Calculated properties

CaPd₂Au₅ (space group Pbam) by r²SCAN -> ⟨q_Bader⟩(Ca) 1.39 e, ⟨q_Bader⟩(Pd) -0.09 e, ⟨q_Bader⟩(Au) -0.24 e
Rh2CrGa (space group Fm-3m) by r²SCAN -> free-carrier plasma energy without interband screening 2.21 eV, position of the lowest plasmon resonance 14.10 eV, plasmonic quality factor −ε1/ε2 at 633 nm 0.05, solar absorptance αs (opaque) 43 %, visible transmittance T_vis at a film thickness of 10 nm 18 %, average interband dielectric loss factor ε″ over the 800–2500 nm band 30